DFT results

r²SCAN+rVV10 gives tBuNH2 adsorbed on bare Co(0001) (1.19 intact molecules per nm²) (remark: this method missed its lab check) an adsorption energy, defined as E(adsorbate/surface) − E(surface) − E(free adsorbate) of -1.27 eV.
HSE06-D3//r²SCAN+rVV10 gives Ti(OiPr)4 adsorbed on amorphous HfO2 with 6.7 OH per nm² (0.42 intact molecules per nm²) (remark: not checked against measurements; one small patch, and a learned potential made the glass) an adsorption energy, defined as E(adsorbate/surface) − E(surface) − E(free adsorbate) of -2.60 eV.